| crystal | symmetry | case | theory | remark | formation energy E<sub>f</sub> [eV] |
|---|---|---|---|---|---|
| ordered InAs<sub>0.4</sub>Sb<sub>0.6</sub> | Cm | neutral O interstitial (O<sub>i</sub>), relative to the pure elements, supercell of 30 atoms | MACE-MPA-0 (machine-learned potential) | - | -1.07 |
| Pd4Au3Al | I4/mmm | neutral Al-on-Au antisite (next to 4 Al and 8 Pd), 32-atom cell, from the pure elements | HSE | doubtful: it includes the strain energy of another functional's geometry | -2.52 |
| Cu1 Ir2 Ta1 | I4/mmm | neutral Cu vacancy defect (Vac<sub>Cu</sub>), relative to the pure elements, supercell of 32 atoms | MACE-MPA-0 (machine-learned potential) | - | 1.17 |
| Ag5 Au4 In1 Sn2 | P3m1 | neutral Ag-on-In antisite (Ag<sub>In</sub>), relative to the pure elements, supercell of 48 atoms | MS-PBEl | doubtful: it includes the strain energy of another functional's geometry | -0.16 |
| Ti8CN4 | R-3m | neutral N vacancy (site 1 of 2), 26-atom cell, from the pure elements | HSE | doubtful: it includes the strain energy of another functional's geometry | 3.99 |
| ordered Mg<sub>0.5</sub>Cd<sub>0.5</sub>O | Pmmn | neutral Cd-on-Mg antisite (Cd<sub>Mg</sub>), relative to the pure elements, supercell of 32 atoms | r²SCAN | - | 3.55 |
| Ag3 Al5 | P2/m | neutral Al vacancy defect (Vac<sub>Al</sub>) (next to 5 Ag and 7 Al), silver-rich, 32 atoms/cell | GGA-PBEsol | - | 0.86 |
| Sb3 Zr5 | P6<sub>3</sub>/mcm | neutral Zr vacancy defect (Vac<sub>Zr</sub>) (5-fold site), zirconium-rich, 32 atoms/cell | DFT-LDA | doubtful: it includes the strain energy of another functional's geometry | 1.38 |
| Al2 O6 Pb1 Zr1 | R3 | neutral Zr-on-Al antisite (Zr<sub>Al</sub>) (site 1 of 2), relative to the pure elements, supercell of 70 atoms | HSE | doubtful: it includes the strain energy of another functional's geometry | 0.79 |
| CsRbK2Cl4 | P2/m | neutral Cl interstitial, 32-atom cell, from the pure elements | MS-B86bl | doubtful: it includes the strain energy of another functional's geometry | 1.52 |
| HfTiSnS6 | P3m1 | neutral Hf vacancy, 36-atom cell, from the pure elements | r2SCAN+D3(BJ)-ATM | - | 9.85 |
| Cu1 V1 Zn6 | P4/mmm | neutral vanadium vacancy defect (Va<sub>V</sub>), relative to the pure elements, supercell of 32 atoms | BEEF-vdW | doubtful: it includes the strain energy of another functional's geometry | -0.20 |